Formula; Symmetry; Case; Functional; Remark; Result
MgTe₂; Pnnm, No. 58; temperature: 900, bands: hse06, carriers: electrons, doping: 19; perturbation theory (r2SCAN); -; electronic permittivity, as AMSET was given it 8.5
Ba₄PdSb₂; I4̄2d, No. 122; -; DFT (r2SCAN); -; bulk modulus 27 GPa
AlGe₂N₄; I4̄2d, No. 122; -; DFT (r2SCAN); -; "root-mean-square Fermi velocity 3.72 10⁵ m/s; plasma frequency along a 2.28 eV; plasma frequency along b 2.28 eV; plasma frequency along c 2.28 eV"
Li₃BC₂; P3̄m1, No. 164; -; r2SCAN, from the optical spectrum; -; plasma energy of the free electrons 4.09 eV
Li8Cu8B9C30N9I16; P2; gap: HSE06, wavelength: 589, thickness: 500; r2SCAN+rVV10 with independent particles and HSE06's gap; -; "spread of the onset of absorption between polarisations 2.23 eV; absorption coefficient at 589 nm 3.42 per μm; limiting solar efficiency of a film 500 nm thick 30.1 %; electronic permittivity by independent particles 6.43"
La₃Bi₂Te₃; I4/mmm, No. 139; -; the bands' velocities (r2SCAN, with PBEsol's spin-orbit correction); -; plasma energy in r2SCAN, with any correction for spin-orbit coupling 3.83 eV
K₂MnV₂O₇; P4̄2₁m, No. 113; -; r2SCAN+rVV10; -; bulk modulus 42 GPa
Ru3Ge4Sb3; Im-3m; -; DFT (r2SCAN); -; "shear modulus 101 GPa; Young's modulus 244 GPa"
Sr₄Bi₃Br; Pm3̄m, No. 221; -; r2SCAN+rVV10; -; calculated band gap 0.00 eV
Li₂Ca₂GaAlN₄; P2₁, No. 4; -; r2SCAN+rVV10; -; bulk modulus 120 GPa
Li2NiHfO4; P2/m; -; r2SCAN+U; -; bulk modulus 118 GPa
LiNiAsO4; P4122; -; r2SCAN+U; -; net moment 0.00 μB per atom
ScSnS₃; C2/m, No. 12; -; r2SCAN, without spin-orbit coupling, at 300 K; -; "density-of-states mass of the electrons 1.12 mₑ; density-of-states mass of the holes 1.14 mₑ"
Sn₃Ge₄Si; P4̄3m, No. 215; -; r2SCAN+rVV10; -; volume 26.4 Å³ per atom
KTlBi₂; P3̄m1, No. 164; -; r2SCAN+rVV10; -; "density 7.30 g/cm³; cohesive energy 2.27 eV/atom; states at Fermi level 0.043 per eV per atom"
Sb₂TeSe₂; Pnma, No. 62; -; r2SCAN+rVV10; -; energy of formation -0.22 eV per atom
GdZnPO; R-3m; -; Boltzmann equation in r2SCAN; without scattering by spins; "lattice thermal conductivity in its worst direction at 300 K by the Boltzmann equation in r2SCAN 5.02 W/(m K); mean lattice thermal conductivity at 300 K by the Boltzmann equation in r2SCAN 8.25 W/(m K)"
Ba₄AgHgGeSb; R3m, No. 160; -; DFT (r2SCAN); -; net moment 0.00 μB per atom
(112̄2)-oriented KTaSe₃ surface; P6₃/mmc, No. 194; -; r2SCAN+rVV10; -; surface energy 0.25 J/m²
Zn₂Ga₃N₄; Pbam, No. 55; -; hybrid DFT (HSE06); -; calculated least direct gap 1.56 eV
FeBe₄Ge; F4̄3m, No. 216; -; DFT (r2SCAN); -; net moment 0.00 μB per atom
Mg₅Zn₃Se₁₆; R3̄, No. 148; -; hybrid DFT (HSE06); -; calculated band gap 2.21 eV
Mg₅Rh₆Tl; Immm, No. 71; -; phonons alone in r2SCAN, at 300 K; -; mean free path of electrons at 300 K in r2SCAN 15.5 nm
Bi2Mo3Te3; C2/m; -; r2SCAN+rVV10; -; energy of formation -0.17 eV per atom
NaSbO₂; Pca2₁, No. 29; gap: G0W0; G0W0 from r2SCAN; -; calculated least direct gap by G0W0, before the exciton 5.25 eV
Os₂Al₃; I4/mmm, No. 139; -; DFT (r2SCAN); -; "shear modulus 131 GPa; Young's modulus 328 GPa"
Cd₂ZnTe₃; P4₂/mmc, No. 131; -; r2SCAN+rVV10; -; "change of the mean refractive index with pressure -15.07 10⁻³ per GPa; largest stress-optic coefficient 187.44 per TPa; largest acousto-optic figure of merit for longitudinal sound 53.21 10⁻¹⁵ s³/kg; largest Brillouin figure n⁷p²/ρv 371.6 10⁻⁹ m² s/kg"
HgIn6Te4; P-1; -; r2SCAN+rVV10, with independent particles; -; "film's extinction coefficient k at 193 nm 1.92; film's refractive index n at 193 nm 0.79; thickness for an optical density of 3 at 193 nm 60 nm"
TaSiAs; P4/nmm; -; DFT (r2SCAN); -; bulk modulus 170 GPa
Ag₂GaAlTe₄; I4̄, No. 82; temperature: 600, bands: hse06, carriers: electrons, doping: 19; strained cells' levels (r2SCAN, without spin-orbit coupling); -; electrons' deformation potential 6.0 eV
SrCu10O6; C2; -; Boltzmann equation in r2SCAN+U; -; "share of the lattice thermal conductivity that is tunnelling between modes in r2SCAN+U at 300 K 41 %; ratio of the best direction's lattice thermal conductivity to the worst's at 300 K by the Boltzmann equation in r2SCAN+U 1.32; lattice thermal conductivity in its worst direction at 300 K by the Boltzmann equation in r2SCAN+U 0.91 W/(m K); mean width of the phonons, as a share of their frequency, in r2SCAN+U at 300 K 3.4 %; mean lattice thermal conductivity at 300 K by the Boltzmann equation in r2SCAN+U 1.04 W/(m K)"
AuS; C2/m, No. 12; -; r2SCAN+rVV10; -; energy of formation -0.09 eV per atom